Computed values

At the r2SCAN meta-GGA level, H on O's site in monoclinic HfO2 (P21/c) (threefold O site, charge -1, H relaxed off the site) shows a closest H···O contact distance among O atoms adjacent to H or to its site before relaxation of 2.45 Å, a H–O stretching force constant for the nearest O among the neighbors of H and of its initial site of 1.7 eV/Å², a distance r(H–O) to the 2nd nearest of the O atoms adjacent to H or to its site before relaxation of 2.51 Å, a H–O bond-stretching force constant k (2nd closest O among the neighbours of H and of its original site) of 1.2 eV/Å², an interatomic distance from H to its 3rd nearest O among the neighbours of H and of its original site of 2.55 Å and a H–O stretching force constant for the 3rd nearest O among the neighbors of H and of its initial site of 1.4 eV/Å².